DFT results

the aqueous cleavage of the Si-Si bond of SiF3-SiH2PH2 (a cluster model of phosphorus-doped silicon) by HF, 3 further explicit waters, etchant at 1 mol/L, an alternative to the lowest path found, associative path; ωB97M-V/C-PCM//B3LYP-D4 (remark: this method missed its lab check); Gibbs energy barrier at 25 °C (largest rise from the reactants or any minimum reached first): 123.9 kJ/mol
HF-mediated In–O bond scission in [In(OH)₃–OSi(OH)₃]⁻ (In silicate cluster model) in water, with 3 extra explicit water molecules and 1 M etchant, route where the new group first attaches to the metal; r2SCAN-D4/SMD//B3LYP-D4 (remark: this method missed its lab check; the metal has fewer neighbors than in many solids, so may react far more easily than its film; the metal may hold too few waters; ωB97M-V's barriers on metals are below measured ones; forms with a further bridge, which can be much lower, were left out); Gibbs energy barrier at 25 °C (largest rise from the reactants or any minimum reached first): 21.8 kJ/mol; log10 of the Eyring rate per bond in s⁻¹ (25 °C, 1 mol/L of etchant): 9.0
the aqueous cleavage of the Ge-Ge bond of GeH(GeH3)(OH)-GeH3 (a cluster model of germanium) by water (helped by H3PO4), 3 further explicit waters, etchant at 1 mol/L, direct path with no adduct; ωB97M-V/SMD//B3LYP-D4 (remark: this method missed its lab check; ωB97M-V's barriers for Ge and SiGe are far above those from measured etch rates); Gibbs energy barrier at 25 °C (largest rise from the reactants or any minimum reached first): 149.3 kJ/mol; log10 of the Eyring rate per bond in s⁻¹ (25 °C, 1 mol/L of etchant): -13.4; log10 of the second-order Eyring rate constant per bond in L mol⁻¹ s⁻¹ (25 °C, dilute limit): -13.4
the aqueous cleavage of the Si-Si bond of SiH(OH)-SiH2 in the ring SiH(OH)(SiH2)5 (a cluster model of amorphous silicon) by OH⁻, 3 further explicit waters, etchant at 1 mol/L, associative path; ωB97M-V/C-PCM//B3LYP-D4 (remark: this method missed its lab check); Gibbs energy barrier at 25 °C (largest rise from the reactants or any minimum reached first): 47.1 kJ/mol; log10 of the Eyring rate per bond in s⁻¹ (25 °C, 1 mol/L of etchant): 4.5
oxidative attack of H₂O₂ on the Si–Si bond of Si(SiH₃)F₂–SiH₃ (a cluster representing silicon) in water, stepwise oxidation mechanism, +1 explicit H2O, 1 M etchant; ωB97M-V/SMD//B3LYP-D4 (remark: this method missed its lab check); Gibbs energy barrier at 25 °C (largest rise from the reactants or any minimum reached first): 98.7 kJ/mol; log10 of the Eyring rate per bond in s⁻¹ (25 °C, 1 mol/L of etchant): -4.5; log10 of the second-order Eyring rate constant per bond in L mol⁻¹ s⁻¹ (25 °C, dilute limit): -4.5
Si(OH)₂F–OSi(OH)₃ + H2O (aqueous Si–O cleavage assisted by HF, SiO₂ cluster model), 3 additional explicit waters, etchant concentration 1 mol/L, associative mechanism, alternative to the lowest-energy path located; PBE0-D3(BJ)/SMD//B3LYP-D4 (remark: this method missed its lab check); Gibbs energy barrier at 25 °C (largest rise from the reactants or any minimum reached first): 63.8 kJ/mol
Si–O bond cleavage by H2O in the PSG cluster model SiF₃-OPO(OH)₂ in aqueous solution, associative mechanism, in pure water, 3 extra water molecules treated explicitly; ωB97M-V/SMD//B3LYP-D4 (remark: this method missed its lab check); Gibbs energy barrier at 25 °C (largest rise from the reactants or any minimum reached first): 20.9 kJ/mol; log10 of the Eyring rate per bond in s⁻¹ (25 °C, in pure water): 9.1
splitting of Hf(OH)₃-OHf(OH)₃ (model cluster for HfO₂) at its Hf–O bond by the HF₂⁻ anion together with the NH₄⁺ cation in aqueous medium, pathway via initial coordination of the entering group to the metal, an alternative to the lowest one located, 3 additional explicit waters, preassembled etchant at 1 mol/L; ωB97M-V/SMD//B3LYP-D4 (remark: this method missed its lab check; the metal has fewer neighbors than in many solids, so may react far more easily than its film; the metal may hold too few waters; ωB97M-V's barriers on metals are below measured ones; forms with a further bridge, which can be much lower, were left out); Gibbs energy barrier at 25 °C (largest rise from the reactants or any minimum reached first): 52.7 kJ/mol
aqueous Si(OH)₃-OSi(OH)₃ + HF reaction (Si–O cleavage, SiO₂ cluster model), associative pathway, 2 additional explicit waters, etchant concentration 1 mol/L; PBE0-D3(BJ)/SMD//B3LYP-D4 (remark: this method missed its lab check); Gibbs energy barrier at 25 °C (largest rise from the reactants or any minimum reached first): 57.2 kJ/mol; log10 of the Eyring rate per bond in s⁻¹ (25 °C, 1 mol/L of etchant): 2.8
rupture of the Si–N linkage of Si(OH)F₂-NHSiH₃, a molecular model of silicon nitride, by HF together with HCl in aqueous medium, associative route in 1 M pre-associated etchant with 3 extra explicit solvent waters, an alternative to the lowest-lying route located; r2SCAN-D4/SMD//B3LYP-D4 (remark: this method missed its lab check; rough, as a constrained structure stands in for a saddle; ωB97M-V's Si-N barriers are far below those from measured etch rates); Gibbs energy barrier at 25 °C (largest rise from the reactants or any minimum reached first): 58.2 kJ/mol
aqueous Sc(OH)F(H₂O)-OSc(OH)₂(H₂O) + H₂O₂ reaction (Sc–O cleaved, etchant O–O bond preserved, Sc₂O₃ cluster model), with 3 extra explicit water molecules and 1 M etchant, route where the new group first attaches to the metal; LC-ωPBE-D3(BJ)/SMD//B3LYP-D4 (remark: this method missed its lab check; the metal has fewer neighbors than in many solids, so may react far more easily than its film; the metal may hold too few waters; ωB97M-V's barriers on metals are below measured ones; forms with a further bridge, which can be much lower, were left out); Gibbs energy barrier at 25 °C (largest rise from the reactants or any minimum reached first, even off the path): 41.9 kJ/mol; log10 of the Eyring rate per bond in s⁻¹ (25 °C, 1 mol/L of etchant): 5.4
reaction of Si(OSiH₃)₂(SiH₃)-H with water, assisted by NH₃, in aqueous solution that breaks the Si-H bond (a cluster representing silicon's native oxide), associative pathway, 3 additional explicit waters, etchant concentration 1 mol/L; ωB97M-V/C-PCM//B3LYP-D4 (remark: this method missed its lab check); Gibbs energy barrier at 25 °C (largest rise from the reactants or any minimum reached first): 69.7 kJ/mol; log10 of the Eyring rate per bond in s⁻¹ (25 °C, 1 mol/L of etchant): 0.6
Hf–O cleavage reaction HfF₃–OSi(OH)₃ + HF + H₃O⁺ in water (hafnium silicate cluster model), extra explicit H2O: 3, etchant: 1 mol/L, preassociated, pathway: metal binds incoming ligand first; ωB97M-V/C-PCM//B3LYP-D4 (remark: this method missed its lab check; B3LYP-D4 and ωB97M-V disagree, so the saddle may be misplaced; the metal has fewer neighbors than in many solids, so may react far more easily than its film; the metal may hold too few waters; ωB97M-V's barriers on metals are below measured ones; forms with a further bridge, which can be much lower, were left out); Gibbs energy barrier at 25 °C (largest rise from the reactants or any minimum reached first): 23.0 kJ/mol; log10 of the Eyring rate per bond in s⁻¹ (25 °C, 1 mol/L of preassociated etchant): 8.8
H₃PO₄ attack with Si–N bond breaking at the SiF₂-NH site of a SiF₂NH(SiH₂NH)₃ ring cluster representing silicon nitride in aqueous medium, associative pathway, second alternative to the lowest one located, 3 additional explicit waters, etchant concentration 1 mol/L; LC-ωPBE-D3(BJ)/SMD//B3LYP-D4 (remark: this method missed its lab check; ωB97M-V's Si-N barriers are far below those from measured etch rates); Gibbs energy barrier at 25 °C (largest rise from the reactants or any minimum reached first): 53.7 kJ/mol
reaction in water of the H₂F₃⁻ anion with the silicon nitride model compound Si(NHSiH₃)₂(NH₂)-NH₂ to break the Si–N bond, associative pathway, second alternative to the lowest one located, 3 additional explicit waters, etchant concentration 1 mol/L; r2SCAN-D4/SMD//B3LYP-D4 (remark: this method missed its lab check; ωB97M-V's Si-N barriers are far below those from measured etch rates); Gibbs energy barrier at 25 °C (largest rise from the reactants or any minimum reached first): 36.6 kJ/mol
aqueous InCl₂(H₂O)-OIn(OH)₂(H₂O) + H₂O₂ reaction (In–O cleaved, etchant O–O bond preserved, In₂O₃ cluster model), with 3 extra explicit water molecules and 1 M etchant, route where the new group first attaches to the metal; ωB97M-V/SMD//B3LYP-D4 (remark: this method missed its lab check; the metal has fewer neighbors than in many solids, so may react far more easily than its film; the metal may hold too few waters; ωB97M-V's barriers on metals are below measured ones; forms with a further bridge, which can be much lower, were left out); Gibbs energy barrier at 25 °C (largest rise from the reactants or any minimum reached first): 37.7 kJ/mol; log10 of the Eyring rate per bond in s⁻¹ (25 °C, 1 mol/L of etchant): 6.2
Si-Si bond scission by HF(aq) in Si(OH)₃-Si(SiH₃)(GeH₃)₂ (a molecular model of SiGe), associative pathway, 3 additional explicit waters, etchant concentration 1 mol/L; r2SCAN-D4/SMD//B3LYP-D4 (remark: this method missed its lab check); Gibbs energy barrier at 25 °C (largest rise from the reactants or any minimum reached first): 50.1 kJ/mol; log10 of the Eyring rate per bond in s⁻¹ (25 °C, 1 mol/L of etchant): 4.0
aqueous oxidation of the Si-Ge bond of Si(OH)2-Ge on an edge of a ten-atom cage cut from silicon and capped with H, as on a (100) face, with Si elsewhere (a cluster model of SiGe) by H2O2, multistep oxidation in 1 M etchant with 3 extra explicit solvent waters; PBE0-D3(BJ)/SMD//B3LYP-D4 (remark: this method missed its lab check; ωB97M-V's barriers for Ge and SiGe are far above those from measured etch rates); Gibbs energy barrier at 25 °C (largest rise from the reactants or any minimum reached first): 68.0 kJ/mol; log10 of the Eyring rate per bond in s⁻¹ (25 °C, 1 mol/L of etchant): 0.9
Si–Si bond scission by aqueous OH⁻ in SiF₃-Si(GeH₃)₃ (SiGe cluster model), 3 additional explicit waters, etchant concentration 1 mol/L, associative mechanism, alternative to the lowest-energy path located; PBE0-D3(BJ)/SMD//B3LYP-D4 (remark: this method missed its lab check); Gibbs energy barrier at 25 °C (largest rise from the reactants or any minimum reached first): 45.7 kJ/mol
the aqueous cleavage of the B-O bond of B(OH)2-OSi(OH)3 (a cluster model of borosilicate glass) by acid hydrolysis with H3O⁺, 6 further explicit waters, etchant at 1 mol/L, associative path; ωB97M-V/C-PCM//B3LYP-D4 (remark: this method missed its lab check; probably too high, as the hydronium must stay beside the bond); Gibbs energy barrier at 25 °C (largest rise from the reactants or any minimum reached first): 61.2 kJ/mol; log10 of the Eyring rate per bond in s⁻¹ (25 °C, 1 mol/L of etchant): 2.1
HF₂⁻/NH₄⁺ etching of the Si-H bond of Si(OH)₃-H in water, reactants plus 3 explicit H2O, preformed etchant complex conc. 1 M, associative mechanism; ωB97M-V/C-PCM//B3LYP-D4 (remark: this method missed its lab check); Gibbs energy barrier at 25 °C (largest rise from the reactants or any minimum reached first): 60.9 kJ/mol; log10 of the Eyring rate per bond in s⁻¹ (25 °C, 1 mol/L of preassociated etchant): 2.1
aqueous Si–C bond cleavage by H2O, assisted by NH₃, in the low-k organosilicate model cluster Si(OH)₂F-CH₃, associative pathway, 3 additional explicit waters, etchant concentration 1 mol/L; r2SCAN-D4/SMD//B3LYP-D4 (remark: this method missed its lab check); Gibbs energy barrier at 25 °C (largest rise from the reactants or any minimum reached first): 136.5 kJ/mol; log10 of the Eyring rate per bond in s⁻¹ (25 °C, 1 mol/L of etchant): -11.1
HF/H₃PO₄ attack on the Si–O bond of Si(NH₂)(OH)₂–OSiH₃ (SiON cluster model) in water, reactants plus 3 explicit H2O, preformed etchant complex conc. 1 M, associative mechanism; r2SCAN-D4/SMD//B3LYP-D4 (remark: this method missed its lab check; probably overstates the barrier, as another protonated group would leave first); Gibbs energy barrier at 25 °C (largest rise from the reactants or any minimum reached first, even off the path): 54.6 kJ/mol; log10 of the Eyring rate per bond in s⁻¹ (25 °C, 1 mol/L of preassociated etchant): 3.2
the aqueous cleavage of the Si-O bond of Si(OSiH3)(OH)2-OSiH3 (a cluster model of SiO2) by H3PO4, 6 further explicit waters, etchant at 1 mol/L, an alternative to the lowest path found, associative path; PBE0-D3(BJ)/SMD//B3LYP-D4 (remark: this method missed its lab check); Gibbs energy barrier at 25 °C (largest rise from the reactants or any minimum reached first): 69.1 kJ/mol